DFT results

* ScCsCl4 (P4_2/nmc), (001) in-plane biaxial strain of -1%: PET-MAD-S 1.6 (machine-learned potential) cell volume per atom 37.8 Å³ per atom
* ordered Ga0.5Al0.5As (P3m1), pressure: 1.5 GPa: PET-OMat-S (machine-learned potential) cell volume per atom 23.1 Å³ per atom